We ran r2SCAN, of the electrons alone, at long wavelengths on elpasolite GaKCs2F6 and found that its refractive index n is 1.490 and its Δn is 0.000.
We ran r2SCAN on PtSrLi5 in P4/mmm, No. 123 and found that its calculated VBM–CBM gap is 0.0 eV.
When NaOH in Pbcm, No. 57 is calculated with HSE06, the static relative permittivity is 10.
We ran r2SCAN on LiTcO4 in Cmcm and found that its net spin moment is 0.0 μB/atom.
When cinnabar (HgS) in P3221, No. 154 is calculated with r2SCAN, the E_f is -0.2 eV/atom. When it is measured, the formation enthalpy is -59 kJ/mol (α, trigonal).
When PdAgNaCl6 in P312, No. 149 is calculated with HSE06, the calculated E_g^dir is 1.25 eV.
We ran r2SCAN on Au5La in F-43m, No. 216 and found that its lowest principal value of ρ_e-ph at 300 K from the r2SCAN functional is 71.55 micro-ohm cm, its ratio of the largest to the smallest principal resistivity calculated with r2SCAN is 1, its Ziman resistivity ρ_e-ph at T = 77 K (r²SCAN) is 16.84 micro-ohm cm, its r2SCAN relative temperature coefficient of the electron-phonon resistivity, d(ln ρ)/dT, at 300 K is 0.34 % per K, its Drude relaxation time at 300 K (r2SCAN) is 5.6 fs and its intraband plasma energy at the r2SCAN level is 3.49 eV.
We ran PBEsol on Ni7P4 in P-43m and found that its density ρ is 6.52 g cm⁻³ and its N(E_F) is 0.79 per eV per atom.
We ran a learned potential, on a structure that the potential relaxed and DFT didn't on SrPdGe2 in Cmcm and found that its volume of the MLFF-optimized structure without DFT optimization is 21.24 Å^3/atom, its formation energy from a machine-learning potential on its own relaxed structure without DFT relaxation is -0.666 eV/atom and its ΔE_MLIP vs. competing phases (MLIP-relaxed, not DFT-relaxed) is 16 meV atom⁻¹.
When NaGeP in P63mc, No. 186 is calculated with r2SCAN+rVV10, the atomic volume is 21 Å^3/atom.
We ran HSE06 on ZnCa2PN in P4/mmm, No. 123 and found that its calculated VBM–CBM gap is 0.0 eV.
When RbScBr3 in P63/mmc is calculated with r2SCAN+rVV10, the net spin moment is 0.0 μB/atom.
We ran PBEsol on Cd2HgPd3 in P4/mmm, No. 123 and found that its density ρ is 12.39 g cm⁻³ and its N(E_F) is 0.25 per eV per atom.
We ran r2SCAN+U on Na2ZnNi3O8 in C2/m and found that its E_f is -1.1 eV/atom.
We ran r2SCAN on RaLiF3 in P63/mmc, No. 194 and found that its density ρ is 7.11 g cm⁻³, its energy relative to the most stable decomposition products is 6 meV atom⁻¹ and its cohesive energy E_c is 4.87 eV/atom.
We ran r2SCAN on Ru2BaGe2 in Fddd, No. 70 and found that its net spin moment is 0.0 μB/atom.
When Rb2SnTe5 in I4/mcm is calculated with r2SCAN+rVV10, the density ρ is 5.27 g cm⁻³, the energy relative to the most stable decomposition products is -25 meV atom⁻¹ and the cohesive energy E_c is 2.87 eV/atom. In the lab, Rb2SnTe5 (tetragonal) shows a density of 5.31 g/cm³ (X-ray density).
When pyrite-type PdAs2 is calculated with r2SCAN, the density ρ is 7.77 g cm⁻³, the energy relative to the most stable decomposition products is -102 meV atom⁻¹, the cohesive energy E_c is 3.63 eV/atom and the N(E_F) is 0.15 per eV per atom. In the lab, PdAs2 (Pa-3) shows a density of 7.94 g/cm³ (pyrite, 298 K).
We ran HSE06 on LuSeF in P4/nmm and found that its calculated VBM–CBM gap is 2.0 eV.
When MoTiH3 in P4/nmm, No. 129 (element: H) is calculated with a learned potential, harmonic, on a structure that the potential relaxed and DFT didn't, the wavenumber of the lowest-lying q = 0 optical phonon computed with an ML potential (negative for an unstable mode) is 126 cm^-1, the highest Γ-point phonon frequency without LO-TO splitting (machine-learning potential) is 1370 cm^-1, the MLIP-predicted frequency of the softest cell-doubling mode (negative for an unstable mode) is 49 cm^-1, the frequency of the most unstable phonon mode with a machine-learned interatomic potential (negative, or 0 if all modes are stable) is 0 cm^-1, the phonon ω_max (MLIP) is 1425 cm^-1 and the average vibrational frequency calculated with a machine-learned force field is 850 cm^-1.
When KWO3(OH)·H2O in P21, No. 4 is calculated with r2SCAN+rVV10, the atomic volume is 11 Å^3/atom.
We ran PBEsol, harmonic on LaB2C4 in C2/c, No. 15 and found that its minimum PBEsol ω_opt at Γ (< 0 if imaginary) is -55 cm^-1, its ω_max(Γ) (PBEsol, no NAC) is 1311 cm^-1, its lowest phonon frequency at cell-doubling q-points (PBEsol, negative if imaginary) is -25 cm^-1, its PBEsol frequency of the most unstable phonon mode (negative, or 0 if no mode is unstable) is -55 cm^-1 and its upper edge of the PBEsol phonon spectrum is 1317 cm^-1.
When Ru3UB in Pm-3m, No. 221 is calculated with r2SCAN, the atomic volume is 14 Å^3/atom.
When KGe2Br5 in I4/mcm, No. 140 is calculated with r2SCAN+rVV10, the calculated VBM–CBM gap is 2.2 eV.
We ran r2SCAN on CuBr in Fm-3m and found that its optical permittivity ε_opt is 6.90, its lowest zone-center optical phonon frequency is 34 cm^-1, its ω_max(Γ) with LO–TO splitting is 115 cm^-1 and its mean wavenumber of the polar vibrational modes is 34 cm^-1. Experimentally, CuBr (F-43m) has an electronic permittivity of 4.062.
When InNdS2 in Fd-3m, No. 227 is calculated with HSE06 (remark: 4f levels left out), the calculated E_g^dir is 1.83 eV.
We ran r2SCAN on NbBiO4 in C2, No. 5 and found that its E_nonpolar − E_polar is 293.0 meV atom⁻¹ and its ferroelectric switching barrier is 293.0 meV atom⁻¹.
We ran r2SCAN on Cu3TaPdTe4 in P-43m and found that its net spin moment is 0.0 μB/atom.
When GaGeSiAs in R3m is calculated with HSE06, the calculated E_g^dir is 1.32 eV.
When CdNa2Se2 in P-4m2, No. 115 is calculated with HSE06, the calculated VBM–CBM gap is 1.9 eV.
We ran r2SCAN+rVV10 on Li2Si4O9 in R-3, No. 148 and found that its static relative permittivity is 4.
We ran r2SCAN+rVV10 on ZnAg2Cl4 in Pmn21, No. 31 and found that its net spin moment is 0.0 μB/atom.